Simulation summary

* atomic Cl adsorbed on Pt(111), with a quarter layer of O in fcc hollows (2×2), adsorbate density 0.94 nm^-2: r2SCAN+rVV10 (remark: the program warned about an electronic state) shortest bond from adsorbate Cl to surface Pt 2.29 Å